Task: estimate the r²SCAN+rVV10 result for the 119Sn Mössbauer spectrum of Ba2MgSnTe5 in Cmc21.
Answer: tin isomer shift referenced to SnO2 or CaSnO3 1.97 mm/s, ΔE_Q(Sn) -0.37 mm/s, main component V_zz of the EFG tensor at Sn 4.15 ×10²¹ V/m² and quadrupole asymmetry parameter for tin 0.62

Q: What does r²SCAN+rVV10 give for the 119Sn Mössbauer spectrum of TlSnAsSe3 in P21/m?
A: The tin isomer shift referenced to SnO2 or CaSnO3 is 3.35 mm/s, the ΔE_Q(Sn) is 0.78 mm/s, the main component V_zz of the EFG tensor at Sn is -8.92 ×10²¹ V/m² and the quadrupole asymmetry parameter for tin is 0.57.

Task: estimate the r²SCAN result for the 119Sn Mössbauer effect in ZnMnSnO4 in P4122, #91.
Answer: tin isomer shift referenced to SnO2 or CaSnO3 0.24 mm/s, ΔE_Q(Sn) -0.22 mm/s, main component V_zz of the EFG tensor at Sn 2.67 ×10²¹ V/m² and quadrupole asymmetry parameter for tin 0.02

Q: What does r²SCAN give for the 119Sn Mössbauer effect in Ba2Pt6SnGe in C2/m, #12?
A: The tin isomer shift referenced to SnO2 or CaSnO3 is 1.49 mm/s, the ΔE_Q(Sn) is 1.22 mm/s, the main component V_zz of the EFG tensor at Sn is -14.7 ×10²¹ V/m² and the quadrupole asymmetry parameter for tin is 0.02.

Task: estimate the r²SCAN result for the 119Sn Mössbauer effect in FeSnF6 in C2/m, #12.
Answer: tin isomer shift referenced to SnO2 or CaSnO3 -0.34 mm/s, ΔE_Q(Sn) -0.32 mm/s, main component V_zz of the EFG tensor at Sn 3.88 ×10²¹ V/m² and quadrupole asymmetry parameter for tin 0.09

Q: What does r²SCAN give for the 119Sn Mössbauer effect in rutile SnO2?
A: The tin isomer shift referenced to SnO2 or CaSnO3 is 0.04 mm/s, the ΔE_Q(Sn) is -0.48 mm/s, the main component V_zz of the EFG tensor at Sn is 5.40 ×10²¹ V/m² and the quadrupole asymmetry parameter for tin is 0.72.

Q: What does r²SCAN+rVV10 give for the 119Sn Mössbauer effect in K3NpSn2Se6 in C2/m, #12?
A: The tin isomer shift referenced to SnO2 or CaSnO3 is 3.36 mm/s, the ΔE_Q(Sn) is 0.05 mm/s, the main component V_zz of the EFG tensor at Sn is -0.57 ×10²¹ V/m² and the quadrupole asymmetry parameter for tin is 0.14.

Task: estimate the r²SCAN result for the 119Sn Mössbauer effect in Sr2SnSi2 in Cmmm, #65.
Answer: tin isomer shift referenced to SnO2 or CaSnO3 2.40 mm/s, ΔE_Q(Sn) 2.13 mm/s, main component V_zz of the EFG tensor at Sn -23.6 ×10²¹ V/m² and quadrupole asymmetry parameter for tin 0.73

Task: estimate the r²SCAN+rVV10 result for the 119Sn Mössbauer effect in Ag2BeSnTe4 in I-42m, #121.
Answer: tin isomer shift referenced to SnO2 or CaSnO3 2.00 mm/s, ΔE_Q(Sn) -0.31 mm/s, main component V_zz of the EFG tensor at Sn 3.79 ×10²¹ V/m² and quadrupole asymmetry parameter for tin 0.00

Task: estimate the r²SCAN result for the 119Sn Mössbauer effect in Mg3InSn in P21/m, #11.
Answer: tin isomer shift referenced to SnO2 or CaSnO3 2.50 mm/s, ΔE_Q(Sn) 0.96 mm/s, main component V_zz of the EFG tensor at Sn -10.8 ×10²¹ V/m² and quadrupole asymmetry parameter for tin 0.63

Q: What does r²SCAN+rVV10 give for the 119Sn Mössbauer spectrum of Al2SnSe4 in I4/m?
A: The tin isomer shift referenced to SnO2 or CaSnO3 is 3.98 mm/s, the ΔE_Q(Sn) is -2.56 mm/s, the main component V_zz of the EFG tensor at Sn is 30.9 ×10²¹ V/m² and the quadrupole asymmetry parameter for tin is 0.00.

Task: estimate the r²SCAN result for the 119Sn Mössbauer effect in Mg2Au3Sn in P4/mmm, #123.
Answer: tin isomer shift referenced to SnO2 or CaSnO3 2.64 mm/s, ΔE_Q(Sn) 0.73 mm/s, main component V_zz of the EFG tensor at Sn -8.82 ×10²¹ V/m² and quadrupole asymmetry parameter for tin 0.00